* La₂IrPd in Fm3̄m, Fe-on-Ir substitution, 1 in 8: HISS (remark: doubtful: the run may have ended in a false, metastable or unconverged electronic or spin state) density of electronic states g(E) within roughly 0.4 eV on either side of the Fermi level 0.494 states/eV per atom, spin polarisation near the Fermi level -9.27 %, net magnetic moment of the simulation cell (spin only) 1.059 μ_B, highest spin magnetic moment among all atomic sites 2.609 μ_B
* HfW₂TiO₈ in Imm2, (010) face, 10.2 Å film: r2SCAN work function Φ 3.9 eV
* Cs₂UI₆ in Fm3̄m: r2SCAN net magnetization 0.2 μB per atom
* FeCo3Pd2 in P3m1: EAM (force field) elastic modulus C44 46.64 GPa, VRH Poisson's ratio 0.359, polycrystalline longitudinal elastic wave velocity vl 4.909 km s⁻¹, transverse elastic wave velocity in the polycrystal 2.303 km s⁻¹, elastic-constant Debye temperature TD 331.9 K
* RuPt2NiAl4 in I4/mmm, neutral Ru-on-Ni antisite, 32-atom cell: HSE06 density of electronic states g(E) within roughly 0.4 eV on either side of the Fermi level 0.216 states/eV per atom
* Ag2ZnSiO4 in Pc, As substituting for Zn, 1 in 4: r2SCAN calculated max. energy gap near EF 1.105 eV, calculated E_LUMO − E_HOMO 0.000 eV
* Y₃PO₃ in P1̄, neutral O-site vacancy (site 3 of 3), 28-atom cell, from the pure elements: PBEsol ΔEf 6.6 eV
* orthorhombic GeSe, S-on-Se substitution, 1 in 16: HSE06 (remark: doubtful: it includes the strain energy of another functional's geometry) energy of substitution 0.0 eV
* Sc₄InAl in P6̄m2, (112̄0) face, 9.8 Å film: PBEsol E_surf 1.3 J m-2
* Fe5Si in P4/mmm, (110) surface, 7.9 Å film: PBEsol+DMFT largest lasting magnetic moment of any d shell in the paramagnetic regime 2.373 μ_B, largest instantaneous d-shell magnetic moment 2.681 μ_B
* La₂Rh₃Zn in R3̄m, neutral antisite La on the Rh sublattice, 24-atom cell: r2SCAN density of electronic states g(E) within roughly 0.4 eV on either side of the Fermi level 0.540 states/eV per atom
* CdHg₂Se₂Te in Cmc2₁: PBEsol (remark: without LO-TO splitting) ω_max(Γ) 184 cm⁻¹
* PtCu₆Zn in P4/mmm, neutral antisite Pt on the Cu sublattice (site 1 of 2), 32-atom cell, from the pure elements: r2SCAN ΔEf -0.3 eV
* Fe₃Co₂Pt₃Ni₄ in Pm, neutral antisite Fe on the Co sublattice (next to 4 Fe, 5 Ni and 3 Pt), 24-atom cell, from the pure elements: PBEsol ΔEf 0.0 eV
* V₂NiSi₂ in C2/m, (001) face, 7.6 Å film: r2SCAN density of electronic states g(E) within roughly 0.2 eV on either side of the Fermi level 0.653 states/eV per atom
* hexagonal GeSb₄Te₇ in P3̄m1, Ru-on-Ge substitution, 1 in 4: HSE06 calculated max. energy gap near EF 0.496 eV, calculated E_LUMO − E_HOMO 0.496 eV; vs expt.: GeSb4Te7 (amorphous): optical gap = 0.5 eV (film, optical transmission)
* RbMgAgTe₂, thin film exposing the (100) face, about 9 Å thick: PBEsol CBM depth below vacuum 2.8 eV
* Hf₅TiRh₄ in P4/mmm, (101) face, 9.6 Å film: r2SCAN density of electronic states g(E) within roughly 0.2 eV on either side of the Fermi level 0.871 states/eV per atom
* La₃AgAl₃Ge₂ in P6̄2m, (101̄0) face, 18.9 Å film: HSE03 calculated band gap 0.0 eV
* HfTiS₂Se₂ in C2/m, 2D slab, 4 layers: HSE06+D3 calculated minimum direct band gap 0.705 eV
* SrClBr in Pm, neutral Br-site vacancy (3-fold site), 24-atom cell: RS-DDH calculated max. energy gap near EF 4.270 eV, calculated E_LUMO − E_HOMO 2.280 eV, net magnetic moment of the simulation cell (spin only) 1 μ_B, highest spin magnetic moment among all atomic sites 0.039 μ_B
* LaCdGa₂Al₄ in P4/mmm: r2SCAN ΔEf -0.2 eV/atom
* SrCaPd2P2 in Pmm2: r2SCAN volume per atom 21 Å^3/atom
* Hf₂V₃Co in R3̄m: MS0 density of electronic states g(E) within roughly 0.4 eV on either side of the Fermi level 0.950 states/eV per atom
* WReSSe₃ in Pmn2₁: r2SCAN+D3(BJ) lattice parameter a 3.222 Å, unit-cell edge length b 5.611 Å, lattice parameter c 12.93 Å, ρ_calc 9.077 g/cc, average nearest-neighbour interatomic distance 2.456 Å, average interlayer spacing 6.466 Å
* Sc₂ZrNiCu₂Al₃ in Amm2, neutral C in an interstitial position, 36-atom cell, from the pure elements: HSE06 (remark: doubtful: it includes the strain energy of another functional's geometry) ΔEf 0.2 eV
* In₄GaAlN₆ in R3, neutral N-site vacancy (next to 1 Ga and 3 In), 24-atom cell, from the pure elements: r2SCAN ΔEf 2.0 eV
* LaTiGe₃ in P6₃/mmc, Y-on-La substitution, 1 in 6: PBEsol lattice parameter a 6.242 Å, lattice parameter c 5.815 Å, mean distance between the dopant and its 12 nearest neighbours 3.164 Å, lattice volume change on a per-atom basis -0.848 %
* Mg₃CdZn₂O₆ in Pmm2: HSE06 calculated max. energy gap near EF 2.714 eV, calculated E_LUMO − E_HOMO 2.714 eV
* Li5CuO4 in P-1, (100) surface, 6.6 Å film: r2SCAN calculated band gap 1.6 eV
* TaRu₃, thin film exposing the (0001) face, about 9 Å thick, with Al for the outermost Ru: LDA calculated band gap 0.0 eV
* GeSi₃C in R3̄m, neutral antisite C on the Ge sublattice, 40-atom cell, from the pure elements: HSE06 (remark: doubtful: it includes the strain energy of another functional's geometry) ΔEf 4.9 eV